First-principles data

hexagonal Zr5Ge (P-62m) by HISS => near-Fermi-level density of states (DOS, window half-width ≈ 0.2 eV) 0.680 states/eV per atom
monoclinic HfNbSe2Te2 (C2/m), (100) biaxial strain, ε∥ = +1%, ε⊥ = 0 by hybrid DFT (HSE06) => near-Fermi-level density of states (DOS, window half-width ≈ 0.2 eV) 0.314 states/eV per atom
tetragonal AgIn (P4mm), initial space group Cmm2 by PBEsol+D3(BJ) => near-Fermi-level density of states (DOS, window half-width ≈ 0.2 eV) 0.403 states/eV per atom
trigonal WZrSTe3 (P3m1) by rVV10 (remark: doubtful) => near-Fermi-level density of states (DOS, window half-width ≈ 0.2 eV) 0.405 states/eV per atom
monoclinic W4Ir3RhCo2 (C2), cell parameters taken from Ru4Ir3RhCo2 by DFT (r2SCAN) => near-Fermi-level density of states (DOS, window half-width ≈ 0.2 eV) 0.721 states/eV per atom
Pd5CuAg4 (P4/mmm) by DFT (r2SCAN) => near-Fermi-level density of states (DOS, window half-width ≈ 0.2 eV) 0.448 states/eV per atom
Zr2TiMoN4 (P2/m), +3% biaxial strain in the (100) plane, other dimensions held by DFT (PBEsol) => near-Fermi-level density of states (DOS, window half-width ≈ 0.2 eV) 0.362 states/eV per atom, E_strained − E_unstrained 35.93 meV per atom, average in-plane stress (tensile positive) 17.26 GPa
orthorhombic FeCoMn2 (Pmmm), cell parameters taken from FeCoPt2 by DFT (r2SCAN) => near-Fermi-level density of states (DOS, window half-width ≈ 0.2 eV) 0.709 states/eV per atom, ⟨vF⟩ 3.951 10⁵ m/s, DOS spin polarization near EF -58.36 %, maximum site-projected spin moment 3.670 Bohr magnetons
orthorhombic BaSr2Li4 (Immm) by DFT (PBEsol) => near-Fermi-level density of states (DOS, window half-width ≈ 0.2 eV) 0.807 states/eV per atom
GeTe (P63/mmc) by hybrid DFT (HSE06) => near-Fermi-level density of states (DOS, window half-width ≈ 0.2 eV) 0.111 states/eV per atom
tetragonal FeNi4Zn3 (P4/mmm), under biaxial strain of -1% in the (001) plane by DFT (PBEsol) => near-Fermi-level density of states (DOS, window half-width ≈ 0.2 eV) 0.525 states/eV per atom, DOS spin polarization near EF -25.26 %, maximum site-projected spin moment 2.521 Bohr magnetons, MAE per atom (> 0 for easy axis) 0.025 meV per atom, uniaxial magnetocrystalline anisotropy constant Ku (positive for easy axis) 0.357 MJ/m³, orbital magnetic moment μL of the most magnetic species 0.062 Bohr magnetons
orthorhombic Ta3NiGe2Si2 (Pmm2) by DFT (PBEsol) => near-Fermi-level density of states (DOS, window half-width ≈ 0.2 eV) 0.384 states/eV per atom
Hg4ZnSe5 (R-3m) by BEEF-vdW => near-Fermi-level density of states (DOS, window half-width ≈ 0.2 eV) 0.443 states/eV per atom
tetragonal Ti4FeAu3 (P4/mmm) by v2-sregTM => near-Fermi-level density of states (DOS, window half-width ≈ 0.2 eV) 1.113 states/eV per atom
monoclinic Mn2Au4Ni3 (C2/m) by hybrid DFT (HSE06) => near-Fermi-level density of states (DOS, window half-width ≈ 0.2 eV) 0.268 states/eV per atom, DOS spin polarization near EF -13.82 %, maximum site-projected spin moment 4.437 Bohr magnetons
orthorhombic ScPtAuCu (Pmmm) by DFT (r2SCAN) => near-Fermi-level density of states (DOS, window half-width ≈ 0.2 eV) 0.569 states/eV per atom, ⟨vF⟩ 4.354 10⁵ m/s
Y4PdAu2Zn (R-3m), +2% uniaxial strain along [11-20] by DFT (PBEsol) => near-Fermi-level density of states (DOS, window half-width ≈ 0.2 eV) 0.610 states/eV per atom, E_strained − E_unstrained 2.402 meV per atom, σ (uniaxial, tension positive) 1.790 GPa
Ru9Ni (P-6m2) by DFT (r2SCAN) => near-Fermi-level density of states (DOS, window half-width ≈ 0.2 eV) 0.872 states/eV per atom
RbAuF4 (P4/mmm) by hybrid DFT (HSE06) => near-Fermi-level density of states (DOS, window half-width ≈ 0.2 eV) 0.091 states/eV per atom
NbMo2Se4Te2 (P-6m2) by HSE06+D3(BJ) => near-Fermi-level density of states (DOS, window half-width ≈ 0.2 eV) 0.110 states/eV per atom, DOS spin polarization near EF -15.04 %, maximum site-projected spin moment 0.400 Bohr magnetons
tetragonal ordered Sn0.75Ge0.25 (I-42d) by HSE12+SOC => near-Fermi-level density of states (DOS, window half-width ≈ 0.2 eV) 0.403 states/eV per atom
hexagonal ZrMnGe (P-62m), parallel spin alignment by AM05 => near-Fermi-level density of states (DOS, window half-width ≈ 0.2 eV) 0.725 states/eV per atom, DOS spin polarization near EF 13.13 %, maximum site-projected spin moment 2.642 Bohr magnetons
Sc5SeS4 (R-3m) by hybrid DFT (HSE06) => near-Fermi-level density of states (DOS, window half-width ≈ 0.2 eV) 0.475 states/eV per atom
cubic barium metaplumbate by DFT (PBEsol) => near-Fermi-level density of states (DOS, window half-width ≈ 0.2 eV) 0.363 states/eV per atom